Calculated properties

Calculations on a free-standing (0001)-cut membrane of corundum-structured Al₂O₃ (R3̄c) comprising 8 cationic layers (4.8 × 4.8 × 13.0 Å cell setting, +2% equibiaxial strain, adsorbate-free) with PBEsol on r2SCAN+rVV10 geometries (remark: not checked against measurements) yield a surface energy (mean of both faces, relative to the equally strained crystal) of 1.62 J/m², an energy relative to the bulk α (corundum, R-3c) phase without strain of 269.9 meV per cation, an energy of the equally strained crystal that it was cut from relative to the bulk α (corundum, R-3c) phase without strain of 13.2 meV per cation and a magnitude of the difference between its faces' vacuum levels of 0.01 eV.

Calculations on an Ir(111) substrate with a pseudomorphic Fe coating (1 ML coverage) with r2SCAN+rVV10 yield a work function of 4.76 eV, a shortest distance from the first layer to substrate Ir of 2.60 Å, a Bader charge per atom of the first layer of 0.31 e, a magnitude of the top layer's Hirshfeld spin moment per atom of 3.13 μB and a top layer's d-band centre relative to the Fermi level of -1.34 eV.

Calculations on an O atom (in ClMoO2; bonded to Mo) of the adsorbed product of the step MoO2Cl2 → MoO2Cl* + Cl* on bare (111)-oriented platinum surface (coverage 0.94 × 10¹⁴ cm⁻²) with RPBE ΔSCF on r2SCAN+rVV10 geometries (remark: its lab check passed, but had no case like this; the program warned about the relaxation's electronic state; the product may have lower forms) yield a core-level O 1s binding energy (from the Fermi level, calibrated to one measured line) of 529.73 eV.

With DD-r2SCAN, we obtain for the Niᵢ defect in alpha-GaN (charge-state-specific ground-state geometry) (remark: not checked against measurements) a transition level above valence band (+2/+1) of 1.71 eV, a pressure coefficient of the transition level's height above the valence band (+2/+1) of 8 meV/GPa and a pressure coefficient of the transition level's depth below the conduction band (+2/+1) of 30 meV/GPa.

Calculations on AlN in the wurtzite structure ((0001) film, ε_xx = ε_yy = +2%) with LDA (remark: the same calculation in r2SCAN+rVV10 missed its lab check) yield an optical permittivity perpendicular to c of 4.51 and an optical permittivity along c of 4.69.

With LC-ωPBE-D3(BJ)/SMD//B3LYP-D4, we obtain for the aqueous cleavage of the Si-O bond of SiF2-O in the ring SiF2O(SiH2O)3 (a cluster model of SiO2) by water (3 further explicit waters, in pure water, associative path) (remark: this method missed its lab check) a Gibbs energy of the reactant complex relative to the separated reactants (25 °C) of 19.3 kJ/mol, a Gibbs energy of the first transition state relative to the separated reactants (Si-O forms, 25 °C) of 34.1 kJ/mol, a Gibbs energy of the first intermediate relative to the separated reactants (adduct, 25 °C) of 15.6 kJ/mol, a Gibbs energy of the second transition state relative to the separated reactants (H transfer, 25 °C) of 16.1 kJ/mol, a Gibbs energy of the second intermediate relative to the separated reactants (adduct, 25 °C) of 15.2 kJ/mol and a Gibbs energy of the third transition state relative to the separated reactants (Si-O breaks and H transfer, 25 °C) of 43.6 kJ/mol.

With HISS, we obtain for the S_O defect in c-In₂O₃ (N↑ − N↓ equivalent to 1 μB at q = +1 and 0 μB at q = 0) (remark: one charge is never the lowest (negative U); such values missed their lab check) a vertical emission energy if radiative (electron capture at charge +1) of 0.61 eV and a vertical photoionization energy (electron release from charge 0) of 3.19 eV.

With transition-state theory on optB88-vdW//r2SCAN+rVV10, we obtain for the reaction Hf(NMe2)4 → C8H23HfN4* + H* (by C-H scission; Hf(NMe2)4 = tetrakis(dimethylamido)hafnium) at a full inhibitor layer of trimethoxy(propyl)silane (bound by Si(nPr)(OMe)3 → SiC5H13O2* + CH2O* + ½ H2; 2.0 per nm²) on W (110), bare (surface cell area 1.48 nm², p = 10 Pa) (remark: not checked against measurements; an unconfirmed saddle; the inhibitors move aside, over an unknown barrier; with estimated vibrations) a Arrhenius activation energy of the reaction from the adsorbed state (250 °C) of 1.34 eV, a log10 of the rate constant of the reaction from the adsorbed state in s⁻¹ (250 °C) of -4.4, a log10 of the reverse rate constant in s⁻¹ (250 °C) of 5.8 and a log10 of the reaction probability per collision (250 °C) of -14.1.

With r2SCAN, we obtain for Hf9 Ni11 [I4/m] (relaxed using the r2SCAN functional) a product ρλ of resistivity and mean free path (constant mean free path, along a) of 22.7 ×10⁻¹⁶ Ω m², a product ρλ of resistivity and mean free path (constant mean free path, along c) of 22.3 ×10⁻¹⁶ Ω m² and a product ρλ of resistivity and mean free path (constant mean free path, from the conductivity's mean over directions) of 22.6 ×10⁻¹⁶ Ω m².

Calculations on interstitial Cu in wurtzite BeO [P63mc] with r2SCAN with HSE06 band edges (remark: a lower state may be missing; less sure for a partly filled d or f shell; the carriers may be the host's own; the host's gap may be too narrow) yield a transition level above valence band (+2/+1) of 2.20 eV, a transition level below conduction band (+2/+1) of 7.36 eV, a transition level above valence band (+1/-1) of 7.43 eV and a transition level below conduction band (+1/-1) of 2.14 eV.

With HSE06, we obtain for the Sb_La defect in A-La₂O₃ (charge-state-specific ground-state geometry) (remark: not checked against measurements) a change in formation energy at a hydrostatic volume change of -1.5% (charge 0) of -12 meV, a change in formation energy at a hydrostatic volume change of +1.5% (charge 0) of -1 meV, a change in formation energy at -2% biaxial strain in the (001) plane (charge 0) of -90 meV, a change in formation energy at +2% biaxial strain in the (001) plane (charge 0) of 40 meV, a change in formation energy at -1% strain under uniaxial stress along [100] in the most favourable orientation (charge 0) of -9 meV and a change in formation energy at +1% strain under uniaxial stress along [100] in the most favourable orientation (charge 0) of 6 meV.

With PBEsol, we obtain for a 5-atom Co cluster on bare β-Mo₂N(001) (most stable structure that is 3D or stands on the surface) a shortest Co-Co distance within the cluster of 2.16 Å, a shortest distance to a surface N atom of 1.80 Å, a net Bader charge on the cluster of -0.32 e, a net Hirshfeld spin moment on the cluster of 6.8 μB and an adhesion energy against the free cluster frozen in this shape (positive if bound) of 10.98 eV.